| Formula | Symmetry | System | Method | Density of states within about 0.4 eV of the Fermi level [states/eV per atom] |
|---|---|---|---|---|
| ordered Ta₀.₅Nb₀.₅W | P2/m | Zr_Ta center, doped with 25% zirconium | GGA-PBE | 0.774 |
| NaCl-type InSe | - | - | GGA-PBEsol | 0.446 |
| ordered GeSTe₀.₂₅Se₀.₇₅ | - | 2D form | LDA | 0.330 |
| B3 C3 Li1 | Amm2 | Cl_C center (next to 2 B and 1 C), 1 of 12 replaced | GGA-PBEsol | 0.252 |
| C1 Mo1 N1 Ta1 | P3m1 | - | GGA-PBE | 0.309 |
| Al3 Ge1 Si4 Ti4 | C2 | - | SCAN | 0.604 |
| Pd₄S (palladium sulfide) | P4̄2₁c | neutral Pd_S center, cell size N_atoms = 40 | vdW-DF2 | 0.675 |
| Ba₂TiNbO₆ (barium titanium niobium oxide) | P4/mmm | - | GGA-PBEsol | 0.199 |